the reaction Ta((CH3)3CN)(N(CH3)2)3(NH2)* → Ta((CH3)3CN)(N(CH3)2)3(NH)* + H* on N-terminated ε-TaN(10-11) | r2SCAN+rVV10//rev-vdW-DF2 (remark: this method puts whole depositions too far uphill) | energy change of the surface reaction, each species adsorbed on its own: -1.24 eV
PH3* → PH2* + H* on the Mo/N-terminated β-Mo2N(001) surface | RPBE//rev-vdW-DF2 (remark: not checked against measurements) | energy change of the surface reaction, each species adsorbed on its own: -0.74 eV
the reaction CHCHO* → C2H2* + O* on W(110) | optB88-vdW//rev-vdW-DF2 (remark: not checked against measurements) | energy change of the surface reaction, each species adsorbed on its own: -2.63 eV
the reaction NO* → N* + O* on Ni(111) | rev-vdW-DF2 (remark: not checked against measurements) | energy change of the surface reaction, each species adsorbed on its own: -1.03 eV